Calculated properties

formula & system & method & remark & result \\
\hline
low-density amorphous InGaZnO₄ (5.24 g/cm³) & O atom (bonded to 3 In and 1 Zn; 2.75 Å from the defect) at an O vacancy holding two H (charge 0; as two H on metals; the missing O was bonded to 2 In and 2 Zn; nearest metals Zn at 2.1 Å, In at 2.2 Å, Zn at 2.6 Å, In at 3.2 Å and Ga at 3.4 Å) & r²SCAN & not checked against measurements; a learned potential made the glass; includes a lasting rearrangement of the glass; with the core hole its sign may differ & O 1s binding energy shift in the initial-state approximation, relative to the O mean in the pristine film 0.09 eV; initial-state O 1s core-level binding energy shift relative to the same atom in the defect-free structure 0.09 eV \\
amorphous MoO₃ with an OH density of 4.1 nm⁻², as a model of native Mo oxide & reaction O-H* + Ru(tmm)(CO)3 → O-Ru(CO)3(tmm·H)* (Ru(tmm)(CO)3 = tricarbonyl(trimethylenemethane)ruthenium) at a full inhibitor layer of 3-hexyne (bound by hexyne + H* → C6H11*; 2.7 per nm²), less one molecule per cell,, 1.46 nm² supercell, gas pressure 10 Pa & transition-state theory on rev-vdW-DF2//r²SCAN+rVV10 & not checked against measurements; a surface atom is drawn up, over an unknown barrier; an unconfirmed saddle; one patch of a glass that a learned potential made; the product can fall back, so it assumes a further step that takes 1 s; with estimated vibrations & base-10 logarithm of the per-site net rate in s⁻¹ at 150 °C, assuming no competing reactions -12.3; base-10 logarithm of the per-site net rate in s⁻¹ at 250 °C, assuming no competing reactions -12.0; base-10 logarithm of the per-site net rate in s⁻¹ at 350 °C, assuming no competing reactions -12.2 \\
4H-SiC(0001), with one H on each top Si atom, after adsorbing 24.4 O per nm² & removal of one surface atom as SiO(g), cell area 0.98 nm² & rev-vdW-DF2//r²SCAN+rVV10 & not checked against measurements; a rebuilt layer, which a real surface needn't reach; an upper bound; on the hexagonally stacked one of this polytype's two terraces & energy cost of removal at the easiest site found, with any ligands abstracted from the surface 7.96 eV \\
sinoite (Si₂ON₂) & Ru replacing Si (Ru_Si) & r²SCAN & this charge state isn't settled & Ru–O nearest-neighbour bond length for charge +2 1.80 Å; Δr(Ru) from the lattice site, q = +2 0.13 Å; Ru–N nearest-neighbour bond length for charge -2 1.98 Å; Δr(Ru) from the lattice site, q = -2 0.62 Å \\
H₂F₃⁻-induced splitting of Si(OSiH₃)₂(OH)-OSiH₃ (SiO₂ model cluster) at its Si–O bond under aqueous conditions & 1 M etchant, 3 more waters treated explicitly, associative channel & ωB97M-V/C-PCM//B3LYP-D4 & this method missed its lab check & relative free energy of the product complex (PC) at 25 °C, with the sum of the isolated reactants set to zero 26.8 kJ/mol \\
the gas-phase ion-pair formation e⁻ + GeF3Cl → GeF3⁺ + Cl⁻ + e⁻ & - & CCSD(T)//ωB97X-D3(BJ) & not checked against measurements & thermochemical threshold at 0 K 10.58 eV \\
bixbyite In₂O₃ & Cr replacing In (Cr_In), charge 0, spin 3/2, on the In site with 6 O at a mean 2.18 Å, about S6 symmetry, nucleus: O with 4 In at 2.13 to 2.22 Å, 4.02 Å from the atom with the most spin, mean of 6 alike & PBEsol on HSE06 geometries & - & isotropic hyperfine interaction with the oxygen-17 nucleus -0.38 MHz; anisotropic ¹⁷O hyperfine coupling constant b (A∥ = a + 2b) -0.18 MHz; ¹⁷O quadrupole coupling constant 1.45 MHz; spin-up minus spin-down electron count in the atom's Voronoi cell 0.001 electrons \\
amorphous Al₂O₃ capped with amorphous ZrO₂ & O atom (bonded to 2 Al at 1.81 to 1.88 Å and 1 Zr at 2.22 Å; 4.4 Å from the defect's centre; 1.5 Å into the amorphous Al2O3 from the interface) at an O vacancy (charge +2; 0.6 Å into the amorphous ZrO2 from the interface) in a stack & PBEsol ΔSCF on HSE06 geometries & atoms' shifts narrowly missed their lab check; one small model of the interface; includes a wider rearrangement of the stack & EB(O 1s, with defect) − EB(O 1s, same atom without defect) 0.64 eV; initial-state part of the defect-induced O 1s BE shift (same atom, with vs. without the defect) 1.00 eV; final-state (screening) contribution to the O 1s binding energy shift relative to the same atom in the defect-free structure -0.36 eV \\
POF + F⁻ channel of DEA to gaseous POF₂ & - & PBE0-D3(BJ)//ωB97X-D3(BJ) & not checked against measurements & thermochemical threshold at 0 K 0.10 eV \\
hydroxylated monoclinic ZrO₂(1̄11) facet bearing 4.5 bridging OH groups per square nanometer & reaction [C5H7O2]* + MoO2Cl2 → Cl* + [C5H7O2]MoO2Cl* at a full inhibitor layer of acetylacetone (enol) (bound by Hacac + OH* → C5H7O2* + H2O; 3.0 per nm²), supercell area of 1.33 nm² & optB88-vdW//r²SCAN+rVV10 & not checked against measurements; an unconfirmed saddle & energy of the transition state with respect to the separated reactants 0.23 eV; Ea from the adsorbed state 0.96 eV \\
periodic (001) heterostructure of alternating B1-phase MgO and BeO layers & 4 and 2 cation planes in turn, stress-free, space group Pmn21, pseudocubic axes a ≤ b & GGA-PBEsol & the same calculation in r2SCAN+rVV10 missed its lab check; the rock-salt cell is probably only metastable & frequency of the soft mode polarized along a 359 1/cm; frequency of the b-polarised soft phonon 359 1/cm; soft phonon frequency for polarization along c 261 1/cm; fraction of the a-axis ionic permittivity due to the soft mode 0.29; fractional soft-mode contribution to ε_ion along b 0.29; relative weight of the soft mode in the phonon part of the permittivity (E ∥ c) 0.10 \\
m-Hf₀.₅Zr₀.₅O₂ (010) slab in vacuum (P21/c, 6 cation layers) & ordering: alternating Hf/Zr planes, surface substitution: O → NH, 2 per face per cell, cell area: 27 Å² & LDA on r²SCAN+rVV10 geometries & not checked against measurements; sensitive to the arrangement of H & absolute difference in E_vac between the top and bottom surfaces 0.01 eV \\